amorphous InGaZnO₄ generated with a cooling rate of 270 K/ps, O atom (bonded to 1 In, 1 Ga and 1 Zn; 3.22 Å from the defect) at an O vacancy holding one H (charge +1; as H on metal; the missing O was bonded to 2 In and 1 Zn; nearest metals Zn at 1.9 Å, In at 2.1 Å, In at 2.3 Å, Ga at 3.2 Å and Ga at 3.3 Å) by HSE06 on r2SCAN geometries (remark: such values missed their lab check; a learned potential made the glass) → ¹⁷O QCC (C_Q) 5.60 MHz